First-principles data

Zn4Si3GeO12 in P-1, at 2.5 GPa; DFT-HSE06; volume per atom 8.4 Å³ per atom
TiCo6Si4 in P-6m2, #187; DFT-r2SCAN; volume per atom 11.4 Å³ per atom
ordered AlP0.2Sb0.8 in R3m, #160, +1.5% equibiaxial strain in (0001), other strain components zero; DFT-PBEsol (remark: doubtful: the gap is so narrow that the bands may be inverted); electron effective mass m* 0.11 mₑ
MnLa2CaO6 in R-3, #148; WC; calculated band-gap energy 1.89 eV
EuHCl (europium hydride chloride) in P4/nmm, #129; DFT-HSE06; calculated band-gap energy 1.95 eV
PbPd2 in P63/mmc, #194, +2% equibiaxial strain in (0001), other strain components zero; DFT-PBEsol; calculated band-gap energy 0.00 eV
TaSiGe in P3112, -2.4% uniaxial strain along [0001]; HSE03; density of electronic states g(E) within roughly 0.2 eV on either side of the Fermi level 0.289 states/eV per atom; strain energy E_s 12.96 meV per atom; uniaxial stress (tension positive) -11.73 GPa
B2AsN in P-4m2, #115; DFT-r2SCAN; C13 108.3 GPa; C33 441.1 GPa; C44 157.4 GPa; Voigt-Reuss-Hill Poisson ratio ν_VRH 0.188; Vickers hardness (empirical model) 25.68 GPa; longitudinal wave velocity of the polycrystalline aggregate 9.551 km/s